formula, space group, case, method, single-axis r.m.s. atomic displacement √⟨u²⟩ of Ni at T = 298 K (r2SCAN meta-GGA) [Å]
Co2NiBe2B, Cmcm, element: Ni, "r2SCAN, harmonic", 0.055
LuNiSi3, Cmmm, element: Ni, "r2SCAN, harmonic", 0.065